{"formula": "PbBi2Po4", "sg": "R-3m, rhombohedral", "case": "isolated sheet, 2 layers thick", "xc": "HISS", "electron effective mass [electron masses]": 0.06}
{"formula": "rocksalt BaO", "sg": "Fm-3m, cubic", "xc": "HSE06+D3", "electron effective mass [electron masses]": 0.49, "observed": "BaO (phase not stated): electron mass 0.59 m_e (600 K, Hall mobility)"}
{"formula": "Tl2PtBr4", "sg": "P4/mmm, tetragonal", "xc": "DFT-r2SCAN", "electron effective mass [electron masses]": 0.63}
{"formula": "In6P5As", "sg": "C2, monoclinic", "xc": "r2SCAN-L", "electron effective mass [electron masses]": 0.06}
{"formula": "CaGaBSnO6", "sg": "R3", "xc": "DFT-PBEsol", "electron effective mass [electron masses]": 0.45}
{"formula": "Mg2HgZnS4", "sg": "I-42m, tetragonal", "xc": "DFT-PBEsol", "electron effective mass [electron masses]": 0.19}
{"formula": "P2S3", "sg": "Pmn2_1, orthorhombic", "case": "isolated sheet, 3 layers thick", "xc": "r2SCAN+D3(BJ)", "electron effective mass [electron masses]": 1.25}
{"formula": "AgPbI3", "sg": "Cmc2_1, orthorhombic", "xc": "rev-vdW-DF2", "electron effective mass [electron masses]": 0.47}
{"formula": "ZrTeS4", "sg": "P2/m", "case": "sheet, 3 layers", "xc": "DFT (LDA)", "remark": "doubtful", "electron effective mass [electron masses]": 0.39}
{"formula": "Li2MgTiO4", "sg": "I-4m2, tetragonal", "xc": "WC", "remark": "doubtful", "electron effective mass [electron masses]": 0.73}
{"formula": "PoHgSe2", "sg": "C2/m", "case": "sheet, 3 layers", "xc": "MGGAC", "electron effective mass [electron masses]": 0.34}
{"formula": "Rb2Na2Pb4SbAs3", "sg": "Cm, monoclinic", "xc": "DFT-HSE06", "electron effective mass [electron masses]": 0.23}
{"formula": "CsRbCaH4", "sg": "Cmcm, orthorhombic", "xc": "DFT-HSE06", "electron effective mass [electron masses]": 0.73}
{"formula": "K2ScSbTe4", "sg": "P2/m, monoclinic", "xc": "DFT-PBEsol", "electron effective mass [electron masses]": 0.20}
{"formula": "ZrS2", "sg": "R-3m, rhombohedral", "case": "isolated sheet, 2 layers thick", "xc": "r2SCAN+D3(BJ)-ATM", "electron effective mass [electron masses]": 0.51}
{"formula": "Mo2S2SeTe", "sg": "C2/m, monoclinic", "case": "isolated sheet, 2 layers thick", "xc": "rVV10", "electron effective mass [electron masses]": 0.62}
{"formula": "ScGa3Al2P6", "sg": "C222", "xc": "TASK", "electron effective mass [electron masses]": 0.44}
{"formula": "Cs2K2CdP2", "sg": "R-3m", "xc": "DFT (LDA)", "electron effective mass [electron masses]": 0.30}
{"formula": "Mg4SnTeSe4", "sg": "Cm, monoclinic", "xc": "DFT-PBEsol", "remark": "doubtful", "electron effective mass [electron masses]": 0.94}
{"formula": "BiSbS2I2", "sg": "Pmn2_1, orthorhombic", "case": "isolated sheet, 1-layer slab", "xc": "r2SCAN+D3(BJ)", "electron effective mass [electron masses]": 0.31}
{"formula": "GeAsSe", "sg": "C2/m", "xc": "EV93", "remark": "doubtful", "electron effective mass [electron masses]": 0.19}
{"formula": "Zn2Si2PSb3", "sg": "C2, monoclinic", "xc": "DFT-HSE06", "remark": "doubtful", "electron effective mass [electron masses]": 0.19}
{"formula": "LiAgScAlSe4", "sg": "I-4, tetragonal", "xc": "vdW-DF-cx", "electron effective mass [electron masses]": 0.89}
{"formula": "Ba5Ta4O15", "sg": "P-3m1", "xc": "DFT-PBEsol", "electron effective mass [electron masses]": 0.85}